Calculated properties

Calculations on a neutral O interstitial in IrO2 (P42/mnm) (24-atom cell) with PBEsol yield a near-Fermi-level density of states (DOS, window half-width ≈ 0.4 eV) of 0.454 states/eV per atom. Calculations on bcc Fe (Im-3m) with r2SCAN yield a total magnetic moment per atom of 2.61 μ_B/atom. As measured, Fe (Im-3m) has a saturation moment per atom of 2.2 μB (bulk). Calculations on ordered Al0.25Ga0.75As (Cm) with LDA yield a cell volume per atom of 22.3 Å³/atom. With rev-vdW-DF2, we obtain for a (0001) slab of D019 WIr3 (P63/mmc) (8.8 Å film) (remark: doubtful: it includes the strain energy of another functional's geometry) a surface energy per unit area of 3.12 J m-2. Calculations on a (100) film of ZrO2 (about 9 Å thick) with PBE yield an ionization potential (IP) of 5.06 eV. With PBE0@PBE, we obtain for the (10-11) surface of akimotoite (MgSiO3) (R-3) (7.9 Å film) a calculated bandgap of 5.56 eV. When bulk MgSiO3 (enstatite, Pbca) is measured, the band gap is 8.8 eV (300 K, normal-incidence specular reflectance). With vdW-DF-cx, we obtain for the (100) surface of WMo (Cmmm) (11.0 Å film) a workfunction of 4.22 eV. Calculations on a neutral vacancy on the La sublattice in LaSi2TaO8 (I-4m2) (48-atom cell) with LAK yield a net spin magnetic moment per cell of 3 Bohr magnetons and a maximum spin magnetic moment on a single atom of 0.268 Bohr magnetons. Calculations on TiTaSi4 (F222) with PBEsol yield a cell volume per atom of 14.0 Å³/atom. Calculations on Sc3InAl2N6 (Cm) with PBEsol yield a formation energy from the elements of -1.36 eV atom⁻¹. Calculations on SnPtSe4 (C2/m) with PET-OMAD-S (machine-learned potential) (remark: doubtful: it includes the strain energy of another functional's geometry) yield a formation energy from the elements of -0.38 eV atom⁻¹. With LDA, we obtain for Y3ScPt4Bi4 (P-43m) an excess enthalpy over a mechanical mixture of F-43m YPtBi and F-43m ScPtBi of 6.089 meV per atom. Calculations on a two-dimensional crystal of SbAsP2 (P1) (4 layers) with PBE+D3 (remark: doubtful) yield a workfunction of 3.80 eV. With r2SCAN+rVV10, we obtain for the (110) surface of zinc-blende GaP (F-43m) (3.9 Å film) a surface energy per unit area of 0.83 J m-2. In experiments on the (110) surface of GaP (F-43m), the surface energy is 1.5 J/m² (single crystal, (110) face, indentation bend fracture). With PBE, we obtain for a (11-20) slab of MgRuN2 (R3m) (8.2 Å film) an ionization potential (IP) of 3.78 eV. With PBEsol, we obtain for HfW3O8 (Pmmm) a mass per unit volume of 10.41 g cm⁻³, an average nearest-neighbor distance of 1.993 Å, an a-axis lattice constant of 2.807 Å, a b lattice parameter of 6.942 Å, a c-axis lattice parameter of 7.027 Å and a mean W–neighbor distance (6 nearest neighbors) of 2.026 Å.